We ran transition-state theory on PBE0-D3(BJ) on the gas-phase reaction SnH3(OMe) → SnH2 + MeOH (remark: not checked against measurements) and found that its log10 of the high-pressure rate constant in s⁻¹ (200 °C) is -7.2, its log10 of the high-pressure rate constant in s⁻¹ (300 °C) is -3.5 and its log10 of the high-pressure rate constant in s⁻¹ (400 °C) is -1.0.
When the gas-phase reaction Zr(OMe)3(OiPr) → Zr(OH)(OMe)3 + propene is calculated with transition-state theory on ωB97M-V//PBE0-D3(BJ) (remark: not checked against measurements), the log10 of the high-pressure rate constant in s⁻¹ (200 °C) is -16.3, the log10 of the high-pressure rate constant in s⁻¹ (300 °C) is -11.1 and the log10 of the high-pressure rate constant in s⁻¹ (400 °C) is -7.3.
We ran transition-state theory on CCSD(T)//PBE0-D3(BJ) on the gas-phase reaction GaH2(SMe) → GaH + MeSH (remark: not checked against measurements) and found that its log10 of the high-pressure rate constant in s⁻¹ (200 °C) is -11.3, its log10 of the high-pressure rate constant in s⁻¹ (300 °C) is -7.0 and its log10 of the high-pressure rate constant in s⁻¹ (400 °C) is -3.9.
When the gas-phase reaction Te(NHMe)2 → TeH(NHMe) + HN=CH2 is calculated with transition-state theory on ωB97M-V//PBE0-D3(BJ) (remark: not checked against measurements), the log10 of the high-pressure rate constant in s⁻¹ (200 °C) is -10.4, the log10 of the high-pressure rate constant in s⁻¹ (300 °C) is -6.3 and the log10 of the high-pressure rate constant in s⁻¹ (400 °C) is -3.3.